Relaxed structures from a DFT study of Hf on In's site near the interface of amorphous HfO2 on amorphous In2O3

They can include metastable forms and reference structures, such as a clean host or a free molecule. Learned potentials proposed many of the starting structures, and made any amorphous part.

A periodic cell (Hf81In103O316, charge +1), relaxed in HSE06:
500
Lattice="11 11 0 -11 11 0 0 0 26.2338" pbc="T T T"
O -0.128 9.499 0.03
O -0.128 20.499 0.028
Hf 7.716 8.118 0.247
O -1.483 7.173 0.305
Hf -3.285 8.119 0.252
O -5.218 9.46 0.304
O 5.783 9.459 0.295
O -1.482 18.167 0.304
O -0.009 4.543 0.406
Hf -5.437 5.514 0.354
O -0.01 15.543 0.413
Hf -5.442 16.517 0.356
O 3.859 6.461 0.532
O 3.863 17.457 0.533
In 1.782 5.682 0.587
In -1.171 11.236 0.64
In 9.828 11.234 0.642
O -9.956 11.857 0.574
O 1.044 11.856 0.573
In 1.786 16.678 0.596
O -3.265 11.849 0.746
O 7.735 11.849 0.742
O 2.713 3.675 0.998
O 2.712 14.673 0.999
O -8.266 9.719 1.105
O 2.732 9.713 1.104
In 0.76 2.901 1.419
In -6.787 8.313 1.376
In 4.221 8.317 1.375
In -5.271 11.35 1.409
In 5.729 11.351 1.401
In 0.76 13.898 1.421
O -4.487 7.123 1.629
O 6.51 7.127 1.631
O -7.215 12.29 1.615
O 3.786 12.289 1.611
O -2.36 9.334 1.709
O 8.644 9.333 1.698
O -1.098 1.964 1.919
In -0.281 8.334 1.917
O -1.097 12.963 1.918
In -0.271 19.326 1.906
In -3.054 13.853 2.042
In 7.946 13.861 2.041
O 1.491 7.234 2.072
O -5.427 15.622 2.128
O 5.579 15.62 2.127
O 1.51 18.236 2.075
In -8.893 11.171 2.458
In 2.107 11.169 2.454
O -4.881 13.032 2.633
O 6.122 13.029 2.63
In -6.795 14.084 2.705
In 4.205 14.087 2.699
O 1.005 4.755 2.903
O 1.014 15.758 2.902
O -2.702 4.722 2.995
O -2.708 15.71 3.005
O 0.211 10.174 3.086
O 0.224 21.159 3.072
O 1.355 1.964 3.296
O -5.349 10.24 3.277
O 5.645 10.226 3.254
O 1.357 12.963 3.297
In -4.414 5.923 3.436
O -6.802 7.611 3.363
O 4.189 7.604 3.358
In -3.518 9.24 3.381
In 7.476 9.229 3.362
In -4.418 16.916 3.437
In -0.835 5.343 3.62
In -0.834 16.329 3.613
O -0.933 18.431 3.743
In 2.354 6.473 3.785
O -0.93 7.448 3.766
In 2.364 17.469 3.791
In -0.712 1.474 3.949
In -0.709 12.459 3.945
O -2.744 13.027 4.113
O 8.257 13.042 4.113
O 3.494 4.531 4.17
O 3.495 15.537 4.168
O -3.793 7.581 4.466
O 7.205 7.575 4.46
O -8.329 10.591 4.524
O 2.666 10.59 4.51
In -4.654 11.991 4.579
In 6.347 11.984 4.566
O 4.362 13.047 4.645
In 1.588 3.624 4.655
O -6.631 13.038 4.662
In 1.588 14.623 4.654
O -0.552 3.445 4.808
In 4.212 9.089 4.842
O -0.553 14.437 4.787
In -6.788 9.085 4.856
O 7.904 10.47 4.95
O -3.119 10.466 4.991
In 0.793 20.596 5.032
In 0.788 9.607 5.05
O 2.229 8.066 5.289
O 2.234 19.058 5.292
O -4.583 5.036 5.411
O -4.577 16.027 5.416
In -2.696 3.596 5.54
In -2.688 14.588 5.534
O 1.293 5.602 5.567
O 1.298 16.595 5.579
In -2.021 18.518 5.623
O -0.284 0.478 5.696
O -1.774 5.498 5.664
In -2.029 7.526 5.651
O -0.303 11.48 5.708
O -1.761 16.49 5.672
In -6.205 14.757 5.812
In 4.799 14.757 5.806
O 5.095 10.726 6.143
In -7.794 11.902 6.144
In 3.214 11.905 6.117
O -5.924 10.722 6.194
O -4.296 13.408 6.239
O 6.692 13.417 6.217
O 1.828 2.553 6.421
O 1.831 13.559 6.424
O -0.648 8.918 6.479
O -0.635 19.899 6.451
O -6.373 7.95 6.632
O 4.641 7.954 6.61
In -2.011 10.568 6.697
In 9.012 10.55 6.661
In -0.232 4.947 6.982
In 2.618 6.75 6.979
In -0.219 15.947 6.997
In 2.616 17.745 6.994
In -4.983 6.37 7.137
In 6.023 6.368 7.132
O 4.181 5.248 7.219
O -3.41 7.867 7.179
O 7.608 7.865 7.162
O 4.18 16.236 7.228
O -1.337 14.117 7.442
In 0.34 1.6 7.534
O -1.349 3.134 7.462
In 0.348 12.587 7.533
O -6.786 13.393 7.463
O 4.221 13.372 7.451
O -9.102 10.931 7.643
O 1.889 10.917 7.588
In 5.746 9.348 7.844
In 6.01 12.379 7.848
In -5.302 9.375 7.876
In -5.003 12.398 7.88
O 1.553 5.015 8.136
O -3.604 10.784 8.11
O 7.421 10.775 8.053
O 1.562 16.016 8.16
O -0.951 6.428 8.296
O -0.928 17.4 8.33
O -0.879 11.131 8.424
O 10.142 11.113 8.39
O 1.65 7.694 8.533
In 2.98 14.625 8.534
In 2.971 3.638 8.556
O -3.744 5.164 8.621
In 0.371 9.299 8.583
O -3.688 16.147 8.62
O 1.664 18.691 8.557
In 0.42 20.316 8.591
O 4.734 10.946 8.953
O -6.298 11.008 9.025
In -2.741 7.176 9.08
O -5.054 7.714 9.108
O 5.957 7.658 9.076
In -2.71 18.19 9.062
In -2.279 14.511 9.323
O 1.508 2.193 9.369
In -2.287 3.525 9.362
O 1.544 13.159 9.366
In 2.698 11.327 9.554
In -8.333 11.39 9.636
O -4.387 13.424 9.603
O 6.627 13.373 9.585
In 0.666 6.082 9.675
O -1.44 8.873 9.697
In 0.68 17.069 9.72
O -1.397 19.867 9.675
In -2.384 10.804 10.03
In 8.654 10.797 9.981
O -0.549 15.33 10.038
O -0.565 4.399 10.066
O 4.063 4.239 10.164
O 4.033 15.169 10.196
In -4.953 15.515 10.161
In 6.023 15.456 10.177
O -9.599 9.984 10.447
O 1.406 9.959 10.388
O -1.678 1.813 10.627
O -1.782 12.83 10.691
O 6.72 9.971 10.781
In 5.66 11.763 10.801
O -4.371 10.059 10.893
In -5.431 11.881 10.857
In 0.359 2.892 11.099
In 5.672 8.02 11.127
In 0.485 13.938 11.112
O -3.049 18.319 11.147
O -3.082 7.31 11.174
In -5.35 7.99 11.151
O -3.193 4.242 11.318
O 3.576 7.439 11.253
O 3.693 12.02 11.276
O 3.561 18.424 11.26
O 0.462 7.148 11.42
O -7.384 12.201 11.361
O -3.194 15.247 11.388
O 0.462 18.172 11.446
O 1.698 4.719 11.571
O 1.651 15.794 11.554
O -5.276 5.89 11.708
O 5.751 5.928 11.698
In -1.31 8.262 11.806
In 1.988 8.602 11.835
In -1.292 19.283 11.798
In 1.999 19.597 11.874
In 3.675 5.43 11.952
In 3.647 16.42 11.966
O -1.996 10.268 12.095
O 9.042 10.284 12.055
O -4.154 12.254 12.426
Hf -2.676 13.619 12.45
In 8.272 13.571 12.435
O 6.74 12.15 12.481
O 0.956 1.591 12.714
In -3.352 5.868 12.724
In -3.34 16.95 12.72
O 1.145 12.802 12.767
O -0.759 3.677 12.894
In 0.217 5.503 12.902
In 3.213 13.102 12.949
O -0.826 14.678 12.865
In 0.216 16.534 12.995
In -3.896 10.256 13.149
In -7.978 13.297 13.078
O -6.505 14.71 13.105
O 4.411 14.711 13.122
O -5.193 8.656 13.163
O 5.835 8.672 13.159
In 7.21 10.239 13.235
O 0.186 8.981 13.299
In 10.511 11.024 13.29
O 0.203 20.081 13.294
O -1.506 6.763 13.386
O -1.496 17.805 13.385
O 3.103 9.082 13.518
O -7.883 9.093 13.55
In -0.823 10.732 13.742
O -1.719 12.589 13.987
O 9.267 12.561 14.009
O -3.744 14.383 14.117
O 1.657 3.861 14.225
O 4.002 6.082 14.152
O 7.169 14.451 14.168
O 3.975 17.105 14.173
O 1.441 15.143 14.316
Hf 0.119 2.656 14.609
O -4.285 5.988 14.571
O -2.213 9.316 14.646
O -7.329 12.032 14.589
O 3.682 11.968 14.594
Hf 0.183 13.659 14.55
O -4.217 16.923 14.576
O 0.777 6.354 14.738
Hf -6.484 8.118 14.723
Hf 4.497 8.094 14.695
O 8.722 9.291 14.686
O 0.809 17.578 14.731
In 2.236 10.418 14.794
In -8.735 10.462 14.821
Hf -5.564 15.29 14.8
Hf 5.381 15.323 14.809
O 0.517 0.571 15.113
Hf -0.541 7.915 15.147
O -4.091 11.321 15.1
O 0.524 11.546 15.109
Hf -0.54 19.086 15.133
O 6.896 11.35 15.153
Hf 2.464 5.476 15.513
Hf 2.414 16.564 15.533
Hf 7.927 13.201 15.609
O -1.33 3.617 15.664
O 1.178 8.824 15.704
Hf -3.025 13.184 15.651
O -1.315 14.575 15.665
O 1.209 19.916 15.748
O -4.767 8.428 15.783
O 6.141 8.365 15.806
O 3.639 3.853 15.927
O 3.568 14.889 15.918
O 3.83 9.745 16.075
O -7.097 9.781 16.053
Hf -6.065 11.626 16.189
Hf 4.925 11.614 16.207
O -5.059 13.606 16.233
O -1.803 6.481 16.257
O 3.316 7.188 16.297
O 5.882 13.596 16.264
O -1.754 17.522 16.262
O 3.349 18.244 16.338
Hf -3.865 6.809 16.449
Hf -3.834 17.827 16.439
Hf -2.947 10.007 16.49
Hf 8.093 10.083 16.49
O -1.832 11.756 16.549
O 0.899 2.456 16.611
O 9.147 11.835 16.588
O 0.941 13.445 16.561
O -5.308 5.344 16.706
O -5.276 16.347 16.693
O -1.019 9.212 16.875
O -0.954 20.376 16.911
Hf -1.624 4.707 17.304
Hf -1.594 15.731 17.274
Hf 0.097 0.777 17.402
O 1.778 5.05 17.362
Hf 2.273 8.538 17.364
Hf 0.117 11.816 17.413
O 1.742 16.085 17.381
Hf 2.257 19.55 17.408
O -2.982 3.212 17.478
O -4.727 10.729 17.469
O 6.246 10.693 17.471
O -2.953 14.22 17.487
O -7.329 12.168 17.617
O 3.652 12.161 17.627
Hf 2.576 14.158 17.639
Hf 2.586 3.121 17.654
O 7.825 8.372 17.74
O -3.233 8.341 17.774
O -9.476 10.435 17.909
O 1.474 10.415 17.884
Hf -4.746 14.991 18.006
Hf 6.231 14.976 18.009
O 0.674 7.473 18.113
O 0.66 18.505 18.138
O -3.341 16.61 18.241
O -3.364 5.596 18.253
O -6.58 14.429 18.563
O 4.396 14.43 18.563
O -0.375 4.446 18.775
Hf -1.067 8.594 18.833
O -2.502 10.345 18.805
O 8.482 10.37 18.823
O -0.385 15.451 18.776
Hf -1.087 19.62 18.826
O 1.498 12.695 18.936
O -0.899 1.544 19.046
O 1.518 1.69 18.953
O -0.918 12.558 19.032
Hf -4.427 9.672 19.128
Hf 6.574 9.665 19.124
O -7.81 9.063 19.203
O 3.176 9.06 19.173
Hf 1.218 5.826 19.355
O 5.841 7.835 19.378
O -5.173 7.851 19.415
Hf -8.067 11.163 19.39
Hf 2.923 11.158 19.377
Hf 1.204 16.834 19.373
O 2.149 3.9 19.633
O 3.14 6.303 19.57
O 2.134 14.905 19.636
O 3.127 17.305 19.573
O -1.969 7.192 19.913
O -6.017 10.735 19.914
O 4.97 10.707 19.922
O -1.969 18.207 19.916
Hf 0.254 2.925 20.135
Hf 0.242 13.933 20.137
O -4.859 15.463 20.085
O 6.125 15.453 20.088
Hf -3.869 6.392 20.233
Hf -3.859 17.394 20.232
O -0.499 9.896 20.256
O -0.504 20.892 20.261
Hf -2.04 11.568 20.431
Hf 8.957 11.58 20.44
Hf -6.985 7.683 20.528
Hf 4.022 7.694 20.508
Hf 4.094 14.647 20.536
Hf -6.893 14.654 20.532
O 0.471 7.425 20.62
O -3.775 12.781 20.617
O 7.218 12.783 20.621
O 0.481 18.418 20.649
O -7.328 12.693 20.804
O 3.667 12.683 20.79
O -3.792 10.223 21.055
O 7.197 10.222 21.063
O 0.291 4.899 21.17
O -9.069 10.739 21.22
O 1.927 10.738 21.213
O 0.282 15.897 21.178
O -1.388 2.448 21.346
O -2.575 5.117 21.295
O -1.39 13.443 21.345
O -2.565 16.119 21.293
O -5.537 6.642 21.514
O 5.469 6.666 21.505
Hf 5.643 11.752 21.548
Hf -5.353 11.762 21.551
Hf 0.841 9.083 21.739
Hf 0.841 20.087 21.747
Hf -1.099 6.515 21.844
Hf -3.554 14.481 21.845
Hf 7.436 14.48 21.851
Hf -1.101 17.52 21.853
O 1.111 2.46 21.992
O 3.21 4.701 21.979
O -3.206 7.559 22.026
O 2.767 8.071 22.038
O 1.107 13.459 21.99
O 3.203 15.7 21.982
O -3.2 18.559 22.029
O -5.613 13.837 22.147
O 2.767 19.07 22.057
O 5.375 13.832 22.15
O -1.667 11.091 22.381
O 9.332 11.095 22.387
O -0.995 8.495 22.648
O -6.731 10.923 22.742
O 4.263 10.923 22.743
O -0.993 19.5 22.656
Hf -8.502 12.066 22.816
Hf 2.492 12.063 22.815
Hf -2.955 9.535 22.898
Hf 8.045 9.538 22.899
Hf 1.331 4.436 23.004
Hf 1.327 15.434 23.012
O -4.554 4.78 23.2
O 0.683 6.454 23.161
O -4.553 15.787 23.187
O 0.677 17.447 23.178
Hf -0.754 1.759 23.287
Hf -0.758 12.756 23.285
Hf -4.556 6.805 23.39
Hf 6.445 6.809 23.389
O -4.211 11.303 23.522
O 6.786 11.305 23.523
O -2.779 13.754 23.515
O 8.223 13.755 23.515
O -4.855 8.835 23.637
O 6.146 8.837 23.637
Hf -6.568 15.396 23.633
Hf 4.428 15.394 23.636
O 1.131 9.018 23.837
O -10.159 11.579 23.825
O 0.838 11.578 23.824
O -7.983 13.813 23.823
O 3.009 13.811 23.823
O 1.132 20.016 23.845
O -1.725 6.239 23.928
O -1.732 17.239 23.932
O -0.224 3.626 23.993
O 4.534 6.439 23.966
Hf 2.594 7.301 24.011
O -0.227 14.62 23.998
O 4.535 17.436 23.975
Hf 2.594 18.299 24.024
O 2.499 5.213 24.491
O 2.499 16.209 24.497
Hf -5.981 10.296 24.555
Hf 5.018 10.297 24.553
Hf -0.542 7.854 24.706
Hf -0.54 18.853 24.709
O -2.435 8.979 24.809
O 8.565 8.979 24.811
O -7.509 8.925 24.929
O 3.489 8.924 24.922
O -7.844 11.45 24.877
O 3.153 11.447 24.878
O -1.626 12.091 25.02
O 9.378 12.097 25.023
Hf -3.548 12.741 25.109
Hf 7.452 12.741 25.108
In -1.571 4.68 25.309
In -1.57 15.683 25.313
O -4.124 6.56 25.413
O -4.129 17.559 25.413
Hf -9.244 10.14 25.537
Hf 1.756 10.133 25.535
O -6.008 14.897 25.526
O 4.987 14.894 25.528
O 1.245 7.309 25.599
O -5.499 12.116 25.599
O 5.5 12.117 25.596
O 1.245 18.306 25.61
In 3.567 13.25 25.889
In -7.429 13.253 25.891
O -3.117 3.552 26.186
O -3.114 14.549 26.187
